Compound & Space group & System & Method & Work function [eV] \\
\hline
PtNiGe$_{2}$ & Pmn2$_{1}$, no. 31 & (100) face, 7.2 Å thick film & PBEsol & 4.78 \\